| Crystal | Space group | Case | Method | Remark | Result |
|---|---|---|---|---|---|
| Ba1 O3 Th1 | Pnma, no. 62 | temperature: 300 | r2SCAN | - | lattice thermal conductivity along the most conductive direction at 300 K (BTE, r2SCAN) 2.43 W m-1 K-1; κ$_{lat}$ along the lowest-conductivity axis (T = 300 K, BTE, r²SCAN) 2.29 W m-1 K-1; κ$_{L}$ anisotropy (max/min) at 300 K from the r²SCAN phonon BTE 1.06; average lattice thermal conductivity κ$_{L}$ at 300 K without isotope scattering (Boltzmann transport equation, r2SCAN) 2.38 W m-1 K-1; r2SCAN BTE mode-averaged phonon linewidth normalized by frequency at 300 K 4.7 %; relative coherence contribution to the lattice thermal conductivity at 300 K (BTE, r2SCAN) 15 % |
| C2 Ge1 Nb1 Ti2 | P6$_{3}$/mmc, no. 194 | - | PBEsol | - | enthalpy of formation -0.86 eV atom⁻¹ |
| ordered Hf$_{0.5}$Ti$_{0.5}$O$_{2}$ | C2/c, no. 15 | - | r2SCAN | - | shear modulus 97 GPa; modulus of elasticity 255 GPa |
| Cu1 Li1 Sn1 | F$\bar{4}$3m, no. 216 | wavelength: 633, thickness: 10 | PBEsol | - | CIELAB yellow-blue coordinate b* 20; C*$_{ab}$ 21; solar absorptance of a flat surface 17 %; daylight transmittance at a film thickness of 10 nm 60 %; spectral width of the hyperbolic region 0.00 eV; reflectance difference between polarizations at 633 nm 0 points |
| At1 H1 O3 | P2$_{1}$2$_{1}$2$_{1}$, no. 19 | - | HSE06 with spin-orbit coupling | - | HSE06 VBM valley splitting 99 meV; HSE06+SOC band gap indirectness (E$_{dir}$ − E$_{g}$) 0.12 eV |
| Cu1 Si2 V2 | Immm, no. 71 | - | r2SCAN | - | ρ$_{calc}$ 5.67 g cm⁻³; ΔE vs. competing phases 106 meV per atom; cohesion energy 4.86 eV atom⁻¹; electronic density of states at the Fermi level N(E$_{F}$) 0.49 per eV per atom |
| O3 Rb4 Zn1 | P$\bar{1}$, no. 2 | - | r2SCAN+rVV10 | - | computed energy gap 2.00 eV |
| Ca2 H5 Rh1 | I4mm, no. 107 | - | G0W0 with spin-orbit coupling | - | computed energy gap 1.61 eV |
| TlCaBr3 | Cmcm | - | r2SCAN | without LO-TO splitting | top zone-centre optical mode 212 cm-1 |
| Cu1 Nb8 Ti2 | I4/mmm, no. 139 | - | r2SCAN | - | ρ$_{calc}$ 7.90 g cm⁻³; ΔE vs. competing phases 22 meV per atom; cohesion energy 5.87 eV atom⁻¹; electronic density of states at the Fermi level N(E$_{F}$) 1.26 per eV per atom |
| Ac1 Ca2 O6 Sb1 | Pc, no. 7 | - | r2SCAN | - | volume per atom 14.0 Å3/atom |
| AcCl3 | P63/m | gap: HSE06, wavelength: 589, thickness: 500 | r2SCAN with independent particles and HSE06's gap, at 589 nm | - | n at 589 nm (for ħω < direct E$_{g}$) 1.84; birefringence at 589 nm (if below the direct band gap) 0.032 |
| ordered Cs$_{0.5}$K$_{0.5}$SnP | P6$_{3}$/mmc, no. 194 | - | rev-vdW-DF2 | - | enthalpy of formation -0.39 eV atom⁻¹ |
| Nb1 Pt4 Ru1 Si1 | P4/mmm, no. 123 | - | r2SCAN | - | largest local moment 0.40 μB; saturation magnetization 0.06 T; magnitude of the spin polarization at the Fermi level 54 %; FM stabilisation energy against the most favourable competing order 5 meV per magnetic atom |
| V14OsSb | Pm-3m | - | a learned potential, at 300 K with vibrations, on a structure that the potential relaxed and DFT didn't | - | volume at 300 K from a machine-learned potential including vibrational effects 14.06 Å3/atom |
| Cs1 Te3 Tl1 | Pmmn, no. 59 | - | r2SCAN+rVV10 | - | volume per atom 38.1 Å3/atom |
| Pt2Be | I4/mmm | - | r2SCAN | - | ρ$_{calc}$ 17.44 g cm⁻³; ΔE vs. competing phases -11 meV per atom; cohesion energy 5.64 eV atom⁻¹; electronic density of states at the Fermi level N(E$_{F}$) 0.33 per eV per atom |
| Li4Zn5Si3 | P-6m2 | - | r2SCAN+rVV10 | - | ρ$_{calc}$ 4.13 g cm⁻³; ΔE vs. competing phases 96 meV per atom; cohesion energy 2.56 eV atom⁻¹; electronic density of states at the Fermi level N(E$_{F}$) 0.21 per eV per atom |
| Nb7 Ru1 | Im$\bar{3}$m, no. 229 | - | PBEsol | - | Allen–Dynes logarithmic average frequency 17.7 meV; clean-limit London penetration depth 36 nm; clean-limit coherence length 164 nm; superconducting gap anisotropy on the Fermi surface 38 %; λ⟨ω²⟩ 244 meV² |
| Cl3 P1 Se4 W2 | R3, no. 146 | - | r2SCAN+rVV10 | - | enthalpy of formation -0.70 eV atom⁻¹ |
| B1 N2 Na1 Sr1 | Aem2, no. 39 | - | HSE06 | - | computed energy gap 3.47 eV |
| NaZr2CO2 | P-3m1 | - | r2SCAN | - | enthalpy of formation -2.25 eV atom⁻¹ |
| B13 C2 Li1 | Imma, no. 74 | - | r2SCAN | - | static relative permittivity 12.9 |
| Ir3 Si1 | I4/mcm, no. 140 | - | r2SCAN, from the optical spectrum | - | plasma frequency of the conduction electrons 2.60 eV |
| ThIrSn | P-62m | - | r2SCAN | - | enthalpy of formation -0.97 eV atom⁻¹ |
| C4 N4 Pt1 Zn1 | Pccm, no. 49 | - | PBE0 | - | DFT-PBE0 energy gap E$_{g}$ 5.98 eV |
| Na3PO4 | Pmn21 | - | r2SCAN+rVV10 | - | static relative permittivity 4.4 |
| H6 Pa1 Y1 | Pm$\bar{3}$, no. 200 | - | r2SCAN | - | enthalpy of formation -0.50 eV atom⁻¹ |
| Tl2AgCuS2 | Pccm | - | r2SCAN | - | ρ$_{calc}$ 7.87 g cm⁻³; ΔE vs. competing phases 37 meV per atom; cohesion energy 3.10 eV atom⁻¹ |
| HgPtO2 | C2/m | - | r2SCAN with spin-orbit coupling | - | E$_{inv}$ (r2SCAN, negative for inverted bands) 1.51 eV |
| wurtzite-derived β-CuGaO$_{2}$ | - | - | r2SCAN+rVV10 | - | net magnetic moment μ 0.00 μB/atom |
| ordered YThSb$_{0.5}$As$_{1.5}$ | R$\bar{3}$m, no. 166 | - | PBEsol | - | PBEsol (∂P/∂T)_V at 300 K 2.23 MPa/K; PBEsol magnitude of the thermal pressure coefficient αK_T at T = 300 K 2.23 MPa/K |